At the CCSD(T)//ωB97X-D3(BJ) level, I⁻ production by DEA to gas-phase MoI3 with MoI2 as the neutral fragment (remark: not checked against measurements) shows a thermochemical onset at 0 K of -0.38 eV.
At the HSE06 ΔSCF on r2SCAN+rVV10 geometries level, a C atom (in C2H6Ga; bonded to 3 H and Ga; one of 2 alike) of reacted GaMe3 (split into C2H6Ga (on O) and CH3 (on Si)) on amorphous SiO2 surface with Si-CH3 species at an areal density of 4.1 nm⁻² (coverage 0.69 × 10¹⁴ cm⁻²) (remark: not checked against measurements; one small patch, and a learned potential made the glass; other products may be lower) shows a C 1s XPS chemical shift vs. gas-phase Ga(CH3)3 (C bonded to 3 H and Ga) of -0.16 eV.
According to RPBE, C at the Σ7 (321)[-111] symmetric tilt grain boundary in bcc Mo (one solute atom per 0.93 nm²) (remark: only its sign in r2SCAN was checked against measurements) has a solute-induced change in the work of separation per solute atom in the Rice-Wang model, lowest-energy site on either fracture surface (negative = embrittling) of 0.17 eV.
At the LAK + defect scattering theory level, a chlorine-on-silicon substitution in PdSi (Pnma, No. 62) (remark: not checked against measurements) shows a Δρ_0,avg/c in the dilute limit of 39.0 μΩ cm per at.%.
At the rev-vdW-DF2 level, CCHCHC(C)CC adsorbed on the Ir(211) surface shows a shortest adsorbate-to-substrate C–Ir bond distance of 1.89 Å, a longest intra-adsorbate C-C bond length of 1.44 Å and a length of the C–H bond in the adsorbed state of 1.09 Å.
At the LAK on r2SCAN geometries level, an O atom (bonded to 1 In, 1 Ga and 2 Zn; 3.09 Å from the defect) at an O vacancy holding one H (charge +1; as H on metal; the missing O was bonded to 1 Ga and 3 Zn; nearest metals Ga at 1.8 Å, Zn at 1.9 Å, Zn at 2.9 Å, Zn at 3.1 Å and Ga at 3.3 Å) in a-InGaZnO4 cooled at a rate of 3 × 10¹² K/s (remark: such values missed their lab check; a learned potential made the glass; includes a lasting rearrangement of the glass) shows a ¹⁷O QCC (C_Q) of 2.51 MHz.
According to DFT-HSE06, Ca-doped polar orthorhombic (Pca2_1) ZrO2 with Ca on 3.12% of cation sites, compensating vacancies on 1.56% and uncompensated vacancies on 1.56% of the O sites (fully relaxed, one Zr31CaO62 special quasirandom structure (SQS), single-domain, x_1 along the long axis and x_3 along P, with P referenced to fluorite) (remark: not checked against measurements) has a stiffness coefficient C11 of 337 GPa, a stiffness coefficient C22 of 382 GPa, a stiffness coefficient C33 of 381 GPa, a stiffness coefficient C23 of 128 GPa, a stiffness coefficient C13 of 103 GPa and a stiffness coefficient C12 of 133 GPa.
According to HSE06 on r2SCAN geometries, the nearest metal to an H on metal at an O vacancy holding one H (charge +1) in amorphous indium zinc oxide with an atomic In:Zn ratio of 1:3 (remark: such values missed their lab check; a learned potential made the glass; some sites aren't minima in HSE06; some sites include a lasting rearrangement of the glass) has a mean abs(C_Q) of ⁶⁷Zn for 12 sites with Zn as that atom of 18.6 MHz, a ⁶⁷Zn NMR quadrupolar coupling magnitude abs(C_Q), lowest of 12 Zn sites of 9.7 MHz, a ⁶⁷Zn C_Q magnitude (max of 12 Zn sites) of 40.7 MHz and a ⁶⁷Zn C_Q magnitude std. dev. (1σ, 12 Zn sites) of 8.2 MHz.
According to PBEsol ΔSCF on r2SCAN+rVV10 geometries, a B atom (bonded to 3 Cl, and to O of the surface) of intact adsorbed BCl3 on bare monoclinic-phase HfO2 (-111) substrate (coverage 0.76 × 10¹⁴ cm⁻²) (remark: its lab check passed, but had no case like this) has a binding energy E_b of the boron 1s level with respect to the vacuum level of the surface without adsorbates (calibrated to one measured line) of 197.89 eV.
At the HISS level, H_i in a-In-Zn-O (In:Zn = 5:1) (E_F at CBM, ½H2 as reference state, 174-atom structure no. 4) (remark: a learned potential made the glass; the activation energy is too high, to judge by measurements) shows a sum of the lowest formation energy and the long-range migration barrier, charge +1 of 0.29 eV.
At the DFT-PBEsol level, a Ru monomer on a pseudomorphic Ni monolayer supported on Ru(0001) (remark: not checked against measurements; the adatom is metastable, as it's lower once it enters or rearranges the surface; it may sink or react before it hops; it's partly embedded in the top layer; the added element's arrangement is assumed) shows an activation energy for adatom hopping along the easiest direction of 0.691 eV and a barrier for replacement of a surface-layer atom by the adatom (exchange process) of 0.104 eV.
At the rev-vdW-DF2 level, tin atom replacing hafnium in a free-standing 1T-HfS2 monolayer (remark: a lower bound, as the guest's own compounds aren't counted; not checked against measurements) shows an E_f(q = 0), Hf-rich, μ_Sn = μ(α-Sn) of 4.12 eV and an E_f(q = 0), S-rich, μ_Sn = μ(α-Sn) of -0.59 eV.
At the ωB97M-V//ωB97X-D3(BJ) level, gaseous GaMe(CF3) (name: methyl(trifluoromethyl)gallium) shows an energy change of the cation on relaxation from the neutral geometry of -1.20 eV and an anion energy change on optimisation from the neutral molecule's geometry of -0.50 eV.
At the DD-r2SCAN level, Ga on Si's site in beta-Si3N4 (P63/m) (net spin 1 μB at charge 0 and 0 μB at charge -1) shows a (0/−1) CTL above the VBM of 1.20 eV and a (0/−1) CTL below the CBM of 5.75 eV.
At the DFT-r2SCAN level, interstitial hydrogen (H_i) diffusion in V2N (P-31m, No. 162) (highest TS for 2D diffusion in the (001) plane, H coordination: 3 V) (remark: rough, from a coarse k-mesh) shows a trace of the relaxation volume tensor of 2.3 Å^3.
According to LC-ωPBE-D3(BJ)/SMD//B3LYP-D4, germanium–hydrogen bond cleavage by HF in aqueous media for germanium modeled as a GeH(GeH3)2–H cluster (1 M etchant, +4 explicit H2O, direct reaction, no adduct formed) (remark: this method missed its lab check; the change with temperature is unreliable; ωB97M-V's barriers for Ge and SiGe are far above those from measured etch rates) has a base-10 logarithm of the per-bond Eyring rate in s⁻¹ at 80 °C and an etchant concentration of 1 mol L⁻¹ of -10.2.
At the PBE0-D3(BJ)//ωB97X-D3(BJ) level, the gas-phase electron-impact dissociative ionization SiOClBr + e⁻ → Cl⁺ + SiOBr + 2e⁻ (remark: not checked against measurements) shows a thermochemical onset at 0 K of 17.16 eV.
At the B3LYP-D4/C-PCM with no outer waters level, the [FeF(OH)(H2O)4] species in an aqueous medium (high-spin octahedral, S = 2) shows a bond length d(Fe-F) of 1.948 Å, a Fe–OH distance of 1.967 Å, a d_min(Fe–OH2) of 2.285 Å and a longest Fe–water bond distance of 2.316 Å.
At the HSE06-D3(BJ)//r2SCAN+rVV10 level, the etch step (*Ge)2(*GeCl)GeCl → the surface without it + GeCl2(g) (GeCl2 leaving, with its neighbour's Cl; once the site has reacted with 1 Cl2) on adsorbate-free Ge(100)-p(2×2), buckled dimers (1.28 nm² supercell) (remark: not checked against measurements; for the first to leave a perfect terrace; it's only for a move to another site; other bonds change too) shows an energy of reaction to the adsorbed products, desorption energy not included of 2.38 eV.
According to HSE06 on r2SCAN geometries (VASP), C_As at the ESF on the (111) plane in GaAs (F-43m, No. 216) (defect charge of -1) (remark: not checked against measurements; uncertain by about 0.005 eV from the potential step across the fault) has a dopant segregation energy at the site closest to the fault plane, taken from the side of the polar fault with the lower dopant energy, negative values meaning segregation is favored of 0.021 eV and a dopant segregation energy at the most favorable site near the fault, taken from the side of the polar fault with the lower dopant energy, negative values meaning segregation is favored of 0.016 eV.
According to HSE06 ΔSCF on r2SCAN+rVV10 geometries, an F atom (bonded to Si of the surface; one of 2 alike) of reacted ClF3 (split into ClF (with no bond to the surface) and 2 × F (on Si)) on H/Si(111) (1 ML, one H on each top Si) (coverage 0.87 × 10¹⁴ cm⁻²) (remark: other products may be lower) has a binding energy E_b of the fluorine 1s level with respect to the vacuum level of the surface without adsorbates (calibrated to one measured line) of 690.01 eV.
At the HSE06 on r2SCAN geometries level, an O atom (neighbours In at 2.05 Å (which has 5 O), In at 2.09 Å (6 O), Zn at 2.10 Å (4 O), In at 2.56 Å (5 O); 2.44 Å from the defect) at interstitial H (charge -1; as H on metal; nearest metals Zn at 1.7 Å, In at 2.0 Å, In at 2.6 Å, Zn at 3.0 Å and Ga at 3.1 Å) in amorphous In-Ga-Zn-O (In:Ga:Zn = 1:2:1) (remark: such values missed their lab check; a learned potential made the glass; usually not the lowest form at this charge) shows a ¹⁷O QCC (C_Q) of -2.93 MHz and an asymmetry parameter η of the electric field gradient tensor of 0.50.
According to rev-vdW-DF2, the reaction H2O* → OH* + H* on Al/Ni-terminated NiAl(110) (remark: not checked against measurements) has a reaction energy for separately adsorbed reactants and products of -0.48 eV.
According to transition-state theory on r2SCAN+rVV10, one HCl molecule on free-standing graphene with a single-ring six-atom vacancy cluster edged by 6 C-H groups (one H per rim carbon) (remark: not checked against measurements; rough, by a factor of ten or more; no tunnelling) has a log10(k/s⁻¹) for crossing the permeation barrier, per pore, from the gas at 1 bar and 25 °C of -36.3, a per-pore permeation prefactor as log₁₀(A/s⁻¹), from the free gas at 25 °C and 1 bar of 3.7, a log10(k/s⁻¹) for crossing the permeation barrier, per pore, from the gas at 1 bar and 400 °C of -13.5 and a per-pore permeation prefactor as log₁₀(A/s⁻¹), from the free gas at 400 °C and 1 bar of 4.3.
According to r2SCAN ΔSCF on HSE06+D3(BJ) geometries, a Hf atom (bonded to 6 O at 1.95 to 2.43 Å; 2.0 Å from the defect's centre; 2.2 Å into the amorphous HfO2 from the interface) at an O dangling bond (backed by two Hf) (charge -1; 1.2 Å into the amorphous HfO2 from the interface) in a stack of non-crystalline HfO2 on top of a single WS2 monolayer (remark: atoms' shifts narrowly missed their lab check; one small model of the interface; the frozen core made Hf's shifts 21% too large in test molecules) has a Hf 4f chemical shift relative to the same atom in the absence of the defect of -0.56 eV.
According to r2SCAN+rVV10//rev-vdW-DF2, the reaction SiHBr* → SiH* + Br* on Si-terminated ZrSi2(021) (axes c < a < b) (remark: the same calculation in rev-vdW-DF2 missed its lab check) has a reaction barrier measured from the adsorbed reactant of 0.32 eV.
According to RPBE + transition-state theory with r2SCAN vibrations, the Ca adatom on Ca-terminated C15 Al2Ca(100) (ideal cut, lowest-energy termination) (remark: the same calculation in r2SCAN missed its lab check on pure metals' adatoms; this ideal face wouldn't be stable in equilibrium) has a common logarithm of the diffusion constant of an individual defect in cm² s⁻¹ at 300 °C along the slower of two perpendicular surface axes of -7.5, a common logarithm of the thickness–diffusivity product δD (cm³/s) for surface mass transport at 100 °C, stoichiometric crystal, slower of two perpendicular surface directions of -24.8, a common logarithm of the thickness–diffusivity product δD (cm³/s) for surface mass transport at 300 °C, stoichiometric crystal, slower of two perpendicular surface directions of -19.4 and a common logarithm of the thickness–diffusivity product δD (cm³/s) for surface mass transport at 400 °C, stoichiometric crystal, slower of two perpendicular surface directions of -17.9.
According to ωB97M-V//ωB97X-D3(BJ), the gas-phase electron-impact dissociative ionization Sc(SiH3)Cl2 + e⁻ → SiH3⁺ + ScCl2 + 2e⁻ (remark: not checked against measurements; unsure, as CCSD(T) disagrees) has a thermochemical onset at 0 K of 10.33 eV.
At the r2SCAN+rVV10 level, 6-atom Ir cluster on a free-standing MoS2 monolayer with 1/16 of the top-layer S atoms removed (most favorable lying-down configuration) (remark: the flat form isn't level) shows a r_min(Ir-Ir) within the cluster of 2.45 Å, a minimum distance to surface S atoms of 2.18 Å, a cluster net charge from Bader analysis of 0.12 e, a Σm_Hirshfeld over the cluster atoms (spin only) of 3.4 μB and an E_adh, frozen free-cluster reference (positive = bound) of 9.49 eV.
At the HSE06 on r2SCAN geometries level, an O atom (neighbours Zn at 1.91 Å (which has 3 O), Zn at 1.95 Å (4 O), Zn at 1.98 Å (4 O), Zn at 2.02 Å (4 O); H at 2.30 Å; 2.3 Å from the defect) at interstitial H (charge 0; as H on metal; nearest metals Zn at 1.8 Å, Zn at 1.8 Å, Ga at 2.4 Å, Ga at 2.7 Å and Zn at 3.0 Å) in amorphous In-Ga-Zn-O (In:Ga:Zn = 1:3:6) (remark: a learned potential made the glass; the structure isn't a minimum in HSE06; this form is never the stable one in HSE06) shows a ¹⁷O isotropic hyperfine coupling constant of -38.8 MHz, a smallest-magnitude principal value of the ¹⁷O hyperfine tensor of -8.9 MHz, an intermediate-magnitude principal value of the ¹⁷O hyperfine tensor of -9.6 MHz and a ¹⁷O hyperfine principal value (largest in magnitude) of -98.0 MHz.
At the DFT-r2SCAN level, a ruthenium-on-boron substitution in cubic BP (defect charge of +1) shows a Ru off-site displacement Δr of 0.00 Å.
At the rev-vdW-DF2//r2SCAN+rVV10 level, the reaction Ge2H6(g) → GeH3* + GeH3* (dissociative adsorption; GeH3 goes to the Si atom and GeH3 to the Sb atom) at the two atoms of one dimer (bare Si and bare Sb) on Si(001)-(2×1) with all other surface sites capped by H (2.36 nm² supercell) (remark: not checked against measurements; other bonds change too; the surface rearranged as it relaxed) shows an energy change on going from the separated reactants to the product of -0.46 eV.